First-principles data

Cl on O's site next to Nb on Zr's site in monoclinic ZrO2 in P21/c (charge -2, on the O site with 3 Zr at 2.05 to 2.16 Å, atom: Cl with 3 Zr at 2.45 to 3.27 Å, 1 Nb at 2.46 Å and 8 O at 2.67 to 3.14 Å, part of the defect) was studied in r²SCAN, where its Bader charge of Cl (ground state) equals -0.70 e.
A Cl atom (in Cl2OV; bonded to V; one of 2 alike) of the adsorbed product of the step N-H* + VOCl3 → N-VOCl2* + HCl on NH2/NH-terminated β-Si3N4(0001) with 6.0 NH2 nm⁻² and 6.0 NH nm⁻² (coverage 0.67 per nm²) was studied in r2SCAN on r2SCAN+rVV10 geometries (remark: the product may have lower forms), where its Bader charge of Cl (ground state) equals -0.55 e.